B2GP-PLYP-D3(BJ)//ωB97X-D3(BJ) run on gaseous Si(CH2SiMe3)Cl3, name: trichloro(trimethylsilylmethyl)silane (remark: not checked against measurements) finished: vertical ionization energy = 10.46 eV, adiabatic ionization energy = 9.42 eV, anion vertical detachment energy = 2.54 eV